[LAK] NaN3 in R-3m, (10-10) surface, 6.3 Å film (remark: doubtful: it includes the strain energy of another functional's geometry): surface energy = 0.44 J/m²
[BLYP] SrPtAuSn2 in P4/nmm, (100)-oriented surface, 9.4 Å film (remark: doubtful: it includes the strain energy of another functional's geometry): surface energy = 0.43 J/m²
[PET-MAD-S 1.6 (machine-learned potential)] Sr2AuAl in R3m, (11-20)-oriented surface, 4.5 Å film: surface energy = 0.66 J/m²
[HSE06 hybrid DFT] Pb3Sn2S2Se3 in R3m, (11-20)-oriented surface, 8.4 Å film (remark: doubtful: the cells may differ in a second way, such as a distortion that only some of them made, so their differences needn't come from the stated change): surface energy = 0.16 J/m²
[LDA (VWN)] AgIBr2 in C2/m, (100)-oriented surface, 3.7 Å film (remark: doubtful: it includes the strain energy of another functional's geometry): surface energy = 0.17 J/m²
[DFT (PBEsol)] YRh2B2C in I4/mmm, (100) surface, 3.7 Å film: surface energy = 2.10 J/m²
[HSE06 hybrid DFT] Cs2PbF2Cl2 in I4/mmm, (100)-oriented surface, 12.2 Å film: surface energy = 0.18 J/m²
[r2SCAN+rVV10] Cr2MnZnF8 in C2/m, (100) surface, 6.8 Å film (remark: not the ground state; doubtful: it includes the strain energy of another functional's geometry): surface energy = 0.76 J/m²
[HSE06 hybrid DFT] Zr5Se4 in I4/m, (001)-oriented surface, 5.4 Å film (remark: doubtful: it includes the strain energy of another functional's geometry): surface energy = 1.18 J/m²
[HSE12] Mg3Sc3Pd2Au in P-62m, (10-10)-oriented surface, 6.2 Å film (remark: doubtful: it includes the strain energy of another functional's geometry): surface energy = 1.26 J/m²
[HSE06 hybrid DFT] FeCo3Ga2 in P4/mmm, (101)-oriented surface, 10.8 Å film (remark: doubtful: it includes the strain energy of another functional's geometry): surface energy = 1.80 J/m²
[MACE-MPA-0 (machine-learned potential)] orthorhombic LaTiO3 in Pnma, (100) surface, 8.4 Å film: surface energy = 1.00 J/m²
[rev-vdW-DF2] Mg2Cd3S4Se in R3m, (11-20)-oriented surface, 8.2 Å film (remark: doubtful: it includes the strain energy of another functional's geometry): surface energy = 0.54 J/m²
[r2SCAN+D3(BJ)-ATM] Sr2Ca2In2N in I41/amd, (110)-oriented surface, 5.5 Å film (remark: doubtful: it includes the strain energy of another functional's geometry): surface energy = 0.95 J/m²
[DFT (PBEsol)] Au6In3Sb2 in P21/c, (001) surface, 9.8 Å film (remark: doubtful: the cells may differ in a second way, such as a distortion that only some of them made, so their differences needn't come from the stated change): surface energy = 0.46 J/m²
[HISS] Ta3W5 in P4/mmm, (110)-oriented surface, 11.3 Å film (remark: doubtful: it includes the strain energy of another functional's geometry): surface energy = 3.63 J/m²
[r2SCAN meta-GGA] SrCuBiSe3 in P21/m, (010)-oriented surface, 4.1 Å film: surface energy = 0.42 J/m²
[DFT (PBEsol)] Al6P5Sb in C2, (100)-oriented surface, 11.8 Å film: surface energy = 0.96 J/m²
[WC] NbRh in P4/mmm, (101) surface, 6.8 Å film (remark: doubtful: it includes the strain energy of another functional's geometry): surface energy = 2.51 J/m²
[optPBE-vdW] La3Zn2Sn2 in Immm, (100)-oriented surface, 8.9 Å film (remark: doubtful: it includes the strain energy of another functional's geometry): surface energy = 1.06 J/m²
[DFT (PBEsol)] Ru3GeSi2 in P4/mmm, (110)-oriented surface, 8.3 Å film: surface energy = 1.79 J/m²
[optB88-vdW] W3Ag in Immm, (010)-oriented surface, 6.6 Å film (remark: doubtful: it includes the strain energy of another functional's geometry): surface energy = 2.62 J/m²
[HISS] cobalt digermanide (CoGe2) in C2/m, (100)-oriented surface, 7.2 Å film (remark: doubtful: it includes the strain energy of another functional's geometry): surface energy = 1.23 J/m²
[HSE06 hybrid DFT] Mg2Y3Au2AgIn in Amm2, (110)-oriented surface, 3.8 Å film (remark: doubtful: it includes the strain energy of another functional's geometry): surface energy = 1.23 J/m²